First-principles data

a P3PrSi(010) slab (space group Pna21, no. 33) (P-terminated, with Si2P beneath, from the bulk band edges) was studied in HSE (remark: 4f levels left out), where its electron affinity equals 4.87 eV. Within r²SCAN, the (001) surface of Cu10Hg3Zn2Sn5S20 (space group C2) (ending in Hg over S, Cu, S, Sn and S, from the bulk band edges) is found to have an electron affinity of 5.53 eV. a BaCoLa2S5(001) slab (space group I4/mcm, no. 140) (terminated by half a layer of S, with BaCo beneath, from the bulk band edges) was studied in r²SCAN, where its electron affinity equals 4.83 eV. Within r²SCAN, an Al4O7Sn(210) slab (space group Pmn21, no. 31) (AlO3-terminated, with Al beneath, from the bulk band edges) is found to have an electron affinity of 3.14 eV. Within HSE, a B5F3O7Sn(010) slab (space group Cmc21, no. 36) (terminated by 2 F, with F beneath, from the bulk band edges) is found to have an electron affinity of 2.22 eV. a NaO4Rb3Ti(001) slab (space group P21/c, no. 14) (Rb-terminated, with O, Rb and RbNa beneath, from the bulk band edges) was studied in r²SCAN, where its electron affinity equals -0.42 eV. Within r²SCAN, a Bi2O3(100) slab (space group P-421c, no. 114) (O-terminated, with Bi and O beneath, from the bulk band edges) is found to have an electron affinity of 3.67 eV. Within r²SCAN, a ClO4TmW(010) slab (space group P-1, no. 2) (Cl-terminated, with O beneath, from the bulk band edges) (remark: 4f levels left out) is found to have an electron affinity of 4.62 eV.